First-principles data

amorphous InGaZnO4 (a-InGaZnO4), O atom (bonded to 2 In, 1 Ga and 1 Zn; 1.85 Å from the defect) at interstitial H (charge +1; as a hydroxyl; nearest metals Zn at 2.2 Å, In at 2.6 Å, Ga at 2.7 Å, In at 2.8 Å and Ga at 2.9 Å)
functional: LAK on r2SCAN geometries
remark: such values missed their lab check; a learned potential made the glass
quadrupole coupling C_Q of ¹⁷O: -3.57 MHz